Calculated properties

| Compound | Symmetry | Case | Method | Result |
|---|---|---|---|---|
| RuRh3Ga4 | P4/mmm, tetragonal | - | HSE06 | average DOS within approximately ±0.2 eV of the Fermi level 0.156 states/eV per atom |
| Cu3Si | Pmmm, orthorhombic | - | PBEsol | average DOS within approximately ±0.2 eV of the Fermi level 0.316 states/eV per atom; average Fermi velocity 8.280 10⁵ m/s; Drude plasma energy ħω_p averaged over directions 7.714 eV; orientation-averaged ρλ product 7.932 10⁻¹⁶ Ω m² |
| Sc3Se2S2 | C2/m | +1% biaxial strain in the (001) plane | HSE06 | average DOS within approximately ±0.2 eV of the Fermi level 0.234 states/eV per atom; strain energy per atom 2.022 meV atom⁻¹; average in-plane stress (tensile positive) 1.494 GPa |
| ScZrRhCu | F-43m, cubic | +2.25% biaxial strain in the (001) plane, other dimensions held | r2SCAN | average DOS within approximately ±0.2 eV of the Fermi level 0.716 states/eV per atom; average Fermi velocity 4.152 10⁵ m/s; strain energy per atom 15.45 meV atom⁻¹; average in-plane stress (tensile positive) 6.039 GPa |
| TiNi5 | Cmmm, orthorhombic | -1% uniaxial strain along [001] | HSE06 | average DOS within approximately ±0.2 eV of the Fermi level 0.465 states/eV per atom; strain energy per atom 0.610 meV atom⁻¹; uniaxial stress σ (positive in tension) -1.688 GPa |
| HfMnAu4 | C2/m, monoclinic | +1.5% shear strain between [010] and [100] | HISS | average DOS within approximately ±0.2 eV of the Fermi level 0.253 states/eV per atom; near-EF spin polarization 15.40 %; maximum site-projected spin moment 4.614 Bohr magnetons; strain energy per atom 0.987 meV atom⁻¹; shear stress τ 1.187 GPa |
| TiNb3C3 | R3m | - | MS0 | average DOS within approximately ±0.2 eV of the Fermi level 0.543 states/eV per atom |
| HfRuIrIn | F-43m | - | LDA | average DOS within approximately ±0.2 eV of the Fermi level 0.118 states/eV per atom |
| MoNi2 | P6/mmm, hexagonal | - | LDA | average DOS within approximately ±0.2 eV of the Fermi level 0.847 states/eV per atom; average Fermi velocity 4.107 10⁵ m/s |
| ordered Ga0.5In0.5SbTe3 | Imm2, orthorhombic | - | optB86b-vdW | average DOS within approximately ±0.2 eV of the Fermi level 0.445 states/eV per atom |
| YCu3Si2 | Cmmm, orthorhombic | - | LDA | average DOS within approximately ±0.2 eV of the Fermi level 0.297 states/eV per atom |
| Ni2In3 | P-3m1, trigonal | +1.6% uniaxial strain along [11-20] | LDA | average DOS within approximately ±0.2 eV of the Fermi level 0.334 states/eV per atom; strain energy per atom 1.760 meV atom⁻¹; uniaxial stress σ (positive in tension) 1.957 GPa |
| ordered Si0.5Ge0.125Sn0.375 | R3m, rhombohedral | +1% biaxial strain in the (0001) plane | r2SCAN | average DOS within approximately ±0.2 eV of the Fermi level 0.144 states/eV per atom; strain energy per atom 2.083 meV atom⁻¹; average in-plane stress (tensile positive) 1.212 GPa |
| ZrNb5 | Cmmm, orthorhombic | - | SCAN | average DOS within approximately ±0.2 eV of the Fermi level 1.511 states/eV per atom |
| TiAl3-type TaNi3 | - | - | PBEsol | average DOS within approximately ±0.2 eV of the Fermi level 0.374 states/eV per atom; average Fermi velocity 4.383 10⁵ m/s |
| RuTeF | P3m1, trigonal | - | LDA | average DOS within approximately ±0.2 eV of the Fermi level 0.808 states/eV per atom; average Fermi velocity 1.710 10⁵ m/s; near-EF spin polarization -79.77 %; maximum site-projected spin moment 0.830 Bohr magnetons |